Computed values

When magnesium-doped Si3Ge (P-4m2) containing 7.5×10²⁰ cm⁻³ of substitutional Mg_Si (2.08% of that sublattice) (ordered alloy, periodic neutral dopants, 2Si+2Ge neighbor site, undoped r2SCAN lattice parameters, site sym. mm2, w/o SOC) is calculated with DFT-r2SCAN (remark: not checked against measurements; its carriers are neither clearly free nor bound), the ΔE_CBM (doped minus undoped, host cores aligned) is 0.069 eV, the band-unfolding weight of the CBM state is 92 % and the Mg contribution to the conduction band minimum is 0.6 %.
When AlP (F-43m) with Ge on 3.12% of the P sites (7.6×10²⁰ cm⁻³) (periodic array of neutral dopants, at the undoped r2SCAN lattice, site symmetry -43m, no spin-orbit coupling) is calculated with DFT-r2SCAN (remark: not checked against measurements; another form is close in energy, and other methods may prefer it; its carriers are neither clearly free nor bound), the ΔE_CBM (doped minus undoped, host cores aligned) is 0.033 eV, the band-unfolding weight of the CBM state is 99 %, the Ge contribution to the conduction band minimum is 1.2 % and the difference in conduction band edge energy between spin channels (minority minus majority) is 0.008 eV.